Computed values

## FeAuOS [R3m], under biaxial strain of -1.2% in the (0001) plane
rev-vdW-DF2 results
strain normal to the (0001) plane: 1.218 %

## ordered Cd₀.₅Hg₀.₅S [R-3m]
LDA results
lattice constant a: 3.803 Å
lattice constant c: 18.62 Å
density: 8.059 g/cm³
mean distance to the nearest neighbour: 2.677 Å

## GeSi2O6 [C2]
LDA results
electron effective mass: 0.53 m_e

## Pt₃Ir₃Mn₂B₂ [P4mm]
PBE results
density of states within about 0.2 eV of the Fermi level: 0.488 states/eV per atom
spin polarisation near the Fermi level: 29.72 %
largest spin moment on one atom: 4.281 μB

## ordered W₀.₅Mo₀.₅Te₂, 2D sheet, +2% uniaxial strain along the shortest lattice vector
PBEsol results
work function: 4.6 eV

## Sb2S3 [R-3m], +1.5% biaxial strain in the (0001) plane, other dimensions held
LDA results
remark: without LO-TO splitting
highest zone-center phonon: 281 cm-1

## ordered Ga₀.₅Al₀.₅Sb [Cm]
PET-MAD-S 1.6 (machine-learned potential) results
lowest optical phonon at the zone centre (negative if imaginary): 43.40 cm⁻¹

## ordered Hf₀.₅Ti₀.₅NF [P-4m2]
PBEsol results
volume: 11 Å³/atom

## HfPdO₃ [R-3], +1% uniaxial deformation along [0001]
r2SCAN results
density of states within about 0.2 eV of the Fermi level: 1.050 states/eV per atom
energy relative to the unstrained cell: 0.469 meV/atom
uniaxial stress, positive in tension: 1.259 GPa

## TiO₂ (titania) [Pnma], +2.25% [100]/[001] shear strain
PBEsol results
calculated smallest direct gap: 3.275 eV
measured: unstrained TiO2 (anatase, I41/amd): smallest direct gap = 3.5 eV

## Cu2Cd3P10 [R3m], -1% uniaxial strain along [1-100]
PET-OMat-S (machine-learned potential) results
volume: 20 Å³/atom

## LaScO₃ (lanthanum scandate) [R-3c], pressure: 4 GPa
LDA results
hole mass (harmonic mean over directions): 0.802 m_e

## MgSnO₂ [P4mm]
optB88-vdW results
volume: 18 Å³/atom

## ScGa2Al3N6 [Cm]
PBE results
electron effective mass: 0.26 m_e

## mu-Co₆Nb₇, +1% uniaxial deformation along [0001]
PBEsol results
volume: 14 Å³/atom

## AlMg [R-3m], -3% [1-100] uniaxial strain, lateral dimensions fixed
PBEsol results
mean distance to the nearest neighbour: 2.941 Å
shortest distance from Mg to its first shell of neighbours: 2.941 Å
longest distance from Mg to its first shell of neighbours: 3.035 Å

## ZrSnSi₂O₈ [Amm2], pressure: 1.5 GPa
PBE results
volume: 11 Å³/atom

## HfCs₂S₃ [P2₁/m], -2.25% [001] uniaxial strain, lateral dimensions fixed
PBEsol results
remark: doubtful
hole mass (harmonic mean over directions): 0.800 m_e

## CuSrO₂ [P4/mmm], in the CaCuO₂ lattice
MACE-MPA-0 (machine-learned potential) results
bulk modulus: 194 GPa

## LaLi₃PAs [P3m1]
SevenNet-0 (machine-learned potential) results
elastic constant C44: 31.30 GPa
Poisson's ratio (Hill average): 0.267
longitudinal speed of sound in a polycrystal: 5.081 km/s
transverse speed of sound in a polycrystal: 2.865 km/s
elastic Debye temperature: 356.9 K

## ordered Si₀.₅Sn₀.₅ [Pmma], under biaxial strain of -2.4% in the (001) plane, other dimensions fixed
LDA results
energy relative to the unstrained cell: 13.97 meV/atom
mean in-plane stress, positive in tension: -3.909 GPa

## GaPO₄ (gallium orthophosphate) [I-4]
PBEsol results
shear modulus (Hill average): 19.05 GPa
Young's modulus (Hill average): 45.50 GPa
elastic constant C11: 56.80 GPa
elastic constant C12: -9.29 GPa
elastic constant C13: 21.20 GPa

## ordered KTa₀.₅Nb₀.₅O₃ [P4/mmm], +3.6% [100]/[001] shear strain
PET-OMat-S (machine-learned potential) results
energy relative to the unstrained cell: 4.925 meV/atom
shear stress: 3.321 GPa

## VTaN₂ [P-6m2]
r2SCAN results
density of states within about 0.2 eV of the Fermi level: 0.061 states/eV per atom

## Fe2NO5 [I41/amd]
PBE results
magnetic moment: 0.0 μB/atom

## Ti₂SnBaO₆ [P4/mmm]
PBEsol+U results
calculated band gap: 1.7 eV

## As2Te3, sheet
PBEsol results
calculated band gap: 0.6 eV

## Ruddlesden–Popper Sr3V2O7 [I4/mmm]
PBE results
remark: doubtful
density of states within about 0.4 eV of the Fermi level: 0.333 states/eV per atom
spin polarisation near the Fermi level: 40.83 %

## L12 lanthanum tristannide
PBEsol results
formation energy: -0.7 eV/atom
measured: formation enthalpy = -253 kJ/mol (AuCu3 type, 298 K, calorimetry)

## t-hafnia, under biaxial strain of -1% in the (001) plane
PBEsol results
remark: doubtful
energy relative to the unstrained cell: 4.503 meV/atom

## InTh₂H₄ [I4/mcm]
r2SCAN+SOC results
volume: 14 Å³/atom

## ordered GeZr₀.₅Ti₀.₅O₃ [I4mm]
PBE results
hole mass (harmonic mean over directions): 0.653 m_e